Calculations on USbS (space group No. 129) with PBEsol yield a full-QHA αV/3 at 300 K (PBEsol) of 12.5 ppm/°C and a PBEsol percentage of the other modes' thermal expansion cancelled at 300 K by phonons that stiffen on expansion of 0.0 %.
With PBEsol, we obtain for Ra2ZrTiO6 (space group No. 38) a full-QHA αV/3 at 300 K (PBEsol) of 9.6 ppm/°C and a PBEsol percentage of the other modes' thermal expansion cancelled at 300 K by phonons that stiffen on expansion of 4 %.